Simulation summary

## Mg₁₅BeB₁₄₄N₁₆ [R3m, No. 160]
r2SCAN results
mean atomic volume: 7.9 Å3/atom

## ScHf₂N₂ (scandium hafnium nitride) [Immm, No. 71], dilute La dopant
r2SCAN results
La solution energy E_sol: 1.31 eV
La solution enthalpy at saturation: 1.31 eV
volume change per La solute atom: 11.3 Å3

## zirconium diphosphide (ZrP₂) [Pnma, No. 62]
r2SCAN results
bulk modulus B: 131 GPa

## Ir3Zn5 [Cmmm]
r2SCAN results
bulk modulus B: 194 GPa

## CdZn2O3 [Cmc21]
r2SCAN results
remark: no self-trapped carrier was found
self-trapping energy E_ST of a hole: 0.00 eV

## intermetallic Sr₃Bi₄ [Cmcm, No. 63]
r2SCAN results
net magnetic moment μ: 0.00 μB/atom

## lutetium oxyiodide (LuOI) [P4/nmm, No. 129]
G₀W₀@r2SCAN results
calculated E_g (G0W0): 5.12 eV

## rubidium carbodiimide (Rb₂CN₂) [C2/m, No. 12]
r2SCAN+rVV10 results
shear modulus: 10 GPa
E-modulus: 26 GPa

## GaGe₂Bi [I4̄2d, No. 122]
r2SCAN+rVV10 results
net magnetic moment μ: 0.00 μB/atom

## thortveitite-type In2Ge2O7 [C2/m]
G0W0 with spin-orbit coupling results
calculated E_g: 4.49 eV
lab value: band gap = 4.43 eV

## YFe₂GaC (yttrium iron gallium carbide) [Cmcm, No. 63], (112) facet
r2SCAN results
WF: 4.03 eV

## rubidium lead bromide (RbPbBr₃) [Cmcm, No. 63], (011) facet
r2SCAN+rVV10 results
E_surf: 0.27 J m-2

## Ge₄Te₃S [P2/c, No. 13], (121) facet
r2SCAN+rVV10 results
E_surf: 0.36 J m-2

## intermetallic V₂RhIr₅ [P4/mmm, No. 123], (111) facet
r2SCAN results
WF: 4.80 eV

## YBi₁₇In₆O₃₆ (yttrium bismuth indium oxide) [P1, No. 1], (110) facet
r2SCAN results
E_surf: 0.38 J m-2

## NaGeAs [P6₃mc, No. 186]
r2SCAN results
net magnetic moment μ: 0.00 μB/atom

## intermetallic BaNi₂Al₉ [P6/mmm, No. 191]
r2SCAN results
formation enthalpy: -0.40 eV atom⁻¹

## W₂Si (tungsten silicide) [Fddd, No. 70]
r2SCAN results
current spin polarization P (majority minus minority): 0.00 %
minimum plasma frequency over all directions: 2.72 eV
ω_p (maximum over directions): 3.95 eV
resistivity × mean free path (ρλ): 18.8 10⁻¹⁶ Ω m²
best-axis resistivity scaling figure of merit ρ_0 × λ: 14.1 10⁻¹⁶ Ω m²
worst-axis ρλ product: 26.3 10⁻¹⁶ Ω m²

## Zn₈Ti₇MoN₁₆ (zinc titanium molybdenum nitride) [P1, No. 1]
r2SCANh results
calculated E_g: 1.27 eV

## intermetallic Fe₁₃Co₃ [P4/mmm, No. 123]
r2SCAN results
shear modulus: 90 GPa
E-modulus: 233 GPa

## Zr₅Sn₃Se (zirconium tin selenide) [P6₃/mcm, No. 193]
r2SCAN results
ρ: 7.60 g/cc
energy relative to competing phases: -38 meV per atom
cohesive energy per atom: 5.41 eV atom⁻¹
density of states at the Fermi energy: 0.36 per eV per atom

## intermetallic Fe₃Co₂Al₃ [R3m, No. 160]
r2SCAN results
net magnetic moment μ: 0.00 μB/atom

## MgPd₇As₂ (magnesium palladium arsenide) [I4/mmm, No. 139]
r2SCAN results
mean atomic volume: 16.1 Å3/atom

## iridium pernitride (IrN₂) [P2₁/c, No. 14], interstitial beryllium atom (Beᵢ)
the study of a defect (r2SCAN, against HSE06's band edges) results
defect formation enthalpy at mid-gap E_F under the growth conditions most favourable to the defect: 3.80 eV
interstitial formation energy at mid-gap (elemental reference): 1.77 eV

## hexagonal antiperovskite Ba₃SbN
HSE06 results
calculated E_g^dir: 1.43 eV
calculated E_gap with SO coupling: 1.30 eV

## Nb₂PtTe₆ (niobium platinum telluride) [P3̄1m, No. 162]
vdW-DF-cx results
ρ: 7.92 g/cc
energy relative to competing phases: 192 meV per atom
density of states at the Fermi energy: 0.86 per eV per atom

## FeCoB (iron cobalt boride) [Fmmm, No. 69]
r2SCAN results
bulk modulus B: 264 GPa

## Mg₂SnSiAs₄ [I4̄, No. 82]
HSE06 results
calculated E_g: 1.90 eV

## σ-Nb₂Os
r2SCAN results
shear modulus: 94 GPa
E-modulus: 251 GPa

## SnGeO₄ [I4₁md, No. 109]
HSE06 results
calculated E_g: 3.06 eV

## intermetallic Mn₂Fe₃Al₃ [Cm, No. 8]
r2SCAN results
site magnetic moment (max.): 3.43 μ_B
spontaneous magnetization: 0.00 T
absolute DOS spin polarization at E_F: 0.00 %
energy by which FM order is favored over the best competing order: -21 meV per magnetic atom

## Tl₃GeTe₃ [P1̄, No. 2]
HSE06 results
calculated E_g: 1.02 eV